Computed values

Within a mean-field microkinetic model on optB88-vdW//rev-vdW-DF2 (worse than guessing on published processes), thermal ALD of W on W(110) from W((CH3)3CN)2(N(CH3)2)2, then HCHO (doses: 10 Pa for 2 s then 100 Pa for 10 s, with 5 s purges) (remark: this model missed its lab check; the model has no sink for the precursor's carbon, so any that stays limits growth; saturation is unsure, as dense layers rebuild the surface; no growth of W, with solid C favoured; that may be false, as this functional puts deposition too far uphill) is found to have a net W GPC at 100 °C of 0.00 atoms/nm².